Computed values

Formula & Symmetry & Case & Method & Result \\
\hline
V3Cr3BP2 & P-62m, #189 & - & PET-OMat, harmonic (on a structure that the potential relaxed and DFT didn't) & lowest optical phonon at Γ (negative if imaginary) by a learned potential 148 cm⁻¹; highest phonon at Γ without the LO shift by a learned potential 638 cm⁻¹; lowest phonon among the waves that double the cell (negative if imaginary) by a learned potential 119 cm⁻¹; most imaginary phonon (negative, or 0 if there is none) by a learned potential 0 cm⁻¹; top of the phonon spectrum by a learned potential 675 cm⁻¹; mean phonon frequency by a learned potential 298 cm⁻¹ \\
Ba2TaMoO6 & Fm-3m & element: Mo & PET-OMat, harmonic (on a structure that the potential relaxed and DFT didn't) & lowest optical phonon at Γ (negative if imaginary) by a learned potential 92 cm⁻¹; highest phonon at Γ without the LO shift by a learned potential 798 cm⁻¹; lowest phonon among the waves that double the cell (negative if imaginary) by a learned potential 79 cm⁻¹; most imaginary phonon (negative, or 0 if there is none) by a learned potential 0 cm⁻¹; top of the phonon spectrum by a learned potential 805 cm⁻¹; mean phonon frequency by a learned potential 291 cm⁻¹ \\
Cs3CuO3 & P-62m, #189 & - & PET-OMat, harmonic (on a structure that the potential relaxed and DFT didn't) & lowest optical phonon at Γ (negative if imaginary) by a learned potential 29 cm⁻¹; highest phonon at Γ without the LO shift by a learned potential 580 cm⁻¹; lowest phonon among the waves that double the cell (negative if imaginary) by a learned potential -19 cm⁻¹; most imaginary phonon (negative, or 0 if there is none) by a learned potential -19 cm⁻¹; top of the phonon spectrum by a learned potential 589 cm⁻¹ \\
Cs2KCeI6 & Fm-3m, #225 & - & PET-OMat, harmonic (on a structure that the potential relaxed and DFT didn't) & lowest optical phonon at Γ (negative if imaginary) by a learned potential -25 cm⁻¹; highest phonon at Γ without the LO shift by a learned potential 137 cm⁻¹; lowest phonon among the waves that double the cell (negative if imaginary) by a learned potential -24 cm⁻¹; most imaginary phonon (negative, or 0 if there is none) by a learned potential -25 cm⁻¹; top of the phonon spectrum by a learned potential 151 cm⁻¹; frequency of the octahedra's tilt (negative if imaginary) by a learned potential -25 cm⁻¹ \\
Cs4VSiP4 & P42/m, #84 & - & PET-OMat, harmonic (on a structure that the potential relaxed and DFT didn't) & lowest optical phonon at Γ (negative if imaginary) by a learned potential -28 cm⁻¹; highest phonon at Γ without the LO shift by a learned potential 458 cm⁻¹; lowest phonon among the waves that double the cell (negative if imaginary) by a learned potential -62 cm⁻¹; top of the phonon spectrum by a learned potential 473 cm⁻¹ \\
ZnCoTe2O6 & P21/c & - & PET-OMat, harmonic (on a structure that the potential relaxed and DFT didn't) & lowest optical phonon at Γ (negative if imaginary) by a learned potential 54 cm⁻¹; highest phonon at Γ without the LO shift by a learned potential 666 cm⁻¹; lowest phonon among the waves that double the cell (negative if imaginary) by a learned potential 40 cm⁻¹; most imaginary phonon (negative, or 0 if there is none) by a learned potential 0 cm⁻¹; top of the phonon spectrum by a learned potential 686 cm⁻¹; mean phonon frequency by a learned potential 292 cm⁻¹ \\
Cs2TlSrBr5 & P21/m, #11 & - & PET-MAD, harmonic (on a structure that the potential relaxed and DFT didn't) & lowest optical phonon at Γ (negative if imaginary) by a learned potential 22 cm⁻¹; highest phonon at Γ without the LO shift by a learned potential 142 cm⁻¹; lowest phonon among the waves that double the cell (negative if imaginary) by a learned potential 11 cm⁻¹; most imaginary phonon (negative, or 0 if there is none) by a learned potential 0 cm⁻¹; top of the phonon spectrum by a learned potential 162 cm⁻¹; mean phonon frequency by a learned potential 70 cm⁻¹ \\
Ba3In2P4 & Pnnm, #58 & - & a learned potential, harmonic, on a structure that the potential relaxed and DFT didn't & lowest optical phonon at Γ (negative if imaginary) by a learned potential 37 cm⁻¹; highest phonon at Γ without the LO shift by a learned potential 321 cm⁻¹; lowest phonon among the waves that double the cell (negative if imaginary) by a learned potential 22 cm⁻¹; most imaginary phonon (negative, or 0 if there is none) by a learned potential 0 cm⁻¹; top of the phonon spectrum by a learned potential 326 cm⁻¹; mean phonon frequency by a learned potential 159 cm⁻¹ \\
BaBiTeS2 & Pm, #6 & - & a learned potential, harmonic, on a structure that the potential relaxed and DFT didn't & lowest optical phonon at Γ (negative if imaginary) by a learned potential 20 cm⁻¹; highest phonon at Γ without the LO shift by a learned potential 436 cm⁻¹; lowest phonon among the waves that double the cell (negative if imaginary) by a learned potential 10 cm⁻¹; most imaginary phonon (negative, or 0 if there is none) by a learned potential 0 cm⁻¹; top of the phonon spectrum by a learned potential 442 cm⁻¹; mean phonon frequency by a learned potential 134 cm⁻¹ \\
RbCrHfF7 & Amm2, #38 & element: Cr & PET-OMat, harmonic (on a structure that the potential relaxed and DFT didn't) & lowest optical phonon at Γ (negative if imaginary) by a learned potential 9 cm⁻¹; highest phonon at Γ without the LO shift by a learned potential 632 cm⁻¹; lowest phonon among the waves that double the cell (negative if imaginary) by a learned potential 6 cm⁻¹; most imaginary phonon (negative, or 0 if there is none) by a learned potential 0 cm⁻¹; top of the phonon spectrum by a learned potential 632 cm⁻¹; mean phonon frequency by a learned potential 237 cm⁻¹ \\
RbK5O3 & R-3m, #166 & - & PET-MAD, harmonic (on a structure that the potential relaxed and DFT didn't) & lowest optical phonon at Γ (negative if imaginary) by a learned potential 26 cm⁻¹; highest phonon at Γ without the LO shift by a learned potential 308 cm⁻¹; lowest phonon among the waves that double the cell (negative if imaginary) by a learned potential 11 cm⁻¹; most imaginary phonon (negative, or 0 if there is none) by a learned potential 0 cm⁻¹; top of the phonon spectrum by a learned potential 311 cm⁻¹; mean phonon frequency by a learned potential 158 cm⁻¹ \\
Cs2RbAlBr6 & Fm-3m & - & a learned potential, harmonic, on a structure that the potential relaxed and DFT didn't & lowest optical phonon at Γ (negative if imaginary) by a learned potential -24 cm⁻¹; highest phonon at Γ without the LO shift by a learned potential 302 cm⁻¹; lowest phonon among the waves that double the cell (negative if imaginary) by a learned potential -22 cm⁻¹; most imaginary phonon (negative, or 0 if there is none) by a learned potential -24 cm⁻¹; top of the phonon spectrum by a learned potential 336 cm⁻¹ \\